In-Ga-Zn oxide (amorphous, 1:2:1 metal atomic ratio), In atom (bonded to 5 O; 3.99 Å from the defect) at interstitial H (charge -1; as a hydroxyl; nearest metals Zn at 2.5 Å, Zn at 2.5 Å, Zn at 2.5 Å, Ga at 3.2 Å and Ga at 3.2 Å) | LAK on r2SCAN geometries (remark: such values missed their lab check, which had only other elements; a learned potential made the glass; metals trap two of the electrons, and in HSE06 such forms are almost never as stable as charge +1; includes a lasting rearrangement of the glass) | quadrupole coupling C_Q of ¹¹⁵In: -132 MHz
a-InGaZnO4 (cooling rate 270 K/ps), In atom (bonded to 5 O; 2.18 Å from the defect) at an O vacancy (charge +2; the missing O was bonded to 2 In and 2 Zn; nearest metals In at 2.2 Å, In at 2.4 Å, Zn at 2.7 Å, Zn at 2.9 Å and Zn at 3.1 Å) | r2SCAN (remark: such values missed their lab check, which had only other elements; a learned potential made the glass) | quadrupole coupling C_Q of ¹¹⁵In: 162 MHz | field-gradient asymmetry η: 0.78